DFT results

Crystal & Method & Remark & Valence offset (film less substrate) [eV] & Conduction offset (film less substrate) [eV] \\
\hline
Fd-3m Ge(110) on I-42d MgSiAs2(110), fit 3 & r²SCAN+rVV10 with HSE06 band edges & this method missed its lab check & 1.11 & 0.03 \\
PaCl$_{5}$(110)/Si(111) & r²SCAN+rVV10 with HSE06 band edges & - & -2.32 & 0.07 \\
SiC$_{2}$N$_{4}$(100)/InGaO$_{3}$(10$\bar{1}$2) & r²SCAN+rVV10 with HSE06 band edges & - & 0.91 & 3.17 \\
CuGaSe$_{2}$(101)/ZnSiAs$_{2}$(101), fit 2 & r²SCAN+rVV10 with HSE06 band edges & this method missed its lab check & -0.59 & -0.92 \\
SiO$_{2}$(100) (P4$_{1}$2$_{1}$2)/SrCN$_{2}$(01$\bar{1}$2) & r²SCAN+rVV10 with HSE06 band edges & - & -2.86 & 0.29 \\
trigonal GeO$_{2}$(10$\bar{1}$0)/FeP$_{2}$(001) & r²SCAN+rVV10 with HSE06 band edges & - & -2.41 & 1.40 \\
F-43m AlAs(110) on I41/a SrWO4(001) & r²SCAN+rVV10 with HSE06 band edges & - & 3.58 & -0.39 \\
SmSF(001)/CuRhO$_{2}$(01$\bar{1}$2) & r²SCAN+rVV10 with HSE06 band edges & 4f levels left out & -0.97 & -1.22 \\
GeS(100)/HfS$_{2}$(0001) & r²SCAN+rVV10 with HSE06 band edges & - & 1.43 & 1.27 \\
Pcca BiGaO3(010) on 4H SiC(11-20) & r²SCAN+rVV10 with HSE06 band edges & - & -1.10 & -1.30 \\
AgGaSe$_{2}$(103)/AgInSe$_{2}$(103) & r²SCAN+rVV10 & not checked against measurements & -0.01 & 0.47 \\
Fm-3m Na2O(110) on Pbam Bi2Al4O9(010) & r²SCAN+rVV10 with HSE06 band edges & - & 0.58 & 0.31 \\
P-4m2 AlGaAs2(112) [zincblende (110)] on P-4m2 Ga2AsP(100) [zincblende (110)], fit 2 & r²SCAN+rVV10 & not checked against measurements & -0.04 & -0.06 \\
C2/c SrGa4O7(100) on Pnnm RuAs2(010) & r²SCAN+rVV10 with HSE06 band edges & - & -2.41 & 0.97 \\
P-4m2 InGaP2(112) [zincblende (110)] on P-4m2 AlGaAs2(112) [zincblende (110)], fit 2 & r²SCAN+rVV10 with HSE06 band edges & not checked against measurements & -0.13 & -0.10 \\
AlAs(100)/ZnSiAs$_{2}$(100), fit 4 & r²SCAN+rVV10 & not checked against measurements & -0.41 & -0.06 \\
AgLaOS(001)/orthorhombic SrZrO$_{3}$(010) & r²SCAN+rVV10 with HSE06 band edges & - & 1.64 & -1.27 \\
F-43m GaP(110) on F-43m SiGe(110), fit 2 & r²SCAN+rVV10 with HSE06 band edges & this method missed its lab check & -0.80 & 0.40 \\
AlInAs$_{2}$(001) [zincblende (100)]/MgSiAs$_{2}$(001), fit 2 & r²SCAN+rVV10 with HSE06 band edges & not checked against measurements & 0.14 & -0.22 \\
LiBr(100)/YCuO$_{2}$(10$\bar{1}$0) & r²SCAN+rVV10 with HSE06 band edges & - & -1.40 & 0.80 \\
P63/mmc MoSe2(0001) on P-3m1 La2O3(0001) & r²SCAN+rVV10 with HSE06 band edges & - & 0.90 & -2.97 \\
MgGeAs$_{2}$(001)/InP(100) & r²SCAN+rVV10 & not checked against measurements & 0.19 & 0.36 \\
AlAs(110)/ZnSnAs$_{2}$(110), fit 4 & r²SCAN+rVV10 with HSE06 band edges & this method missed its lab check & -0.76 & 0.58 \\
CeO$_{2}$(111)/YOF(0001) & r²SCAN+rVV10 with HSE06 band edges & - & -0.36 & -3.55 \\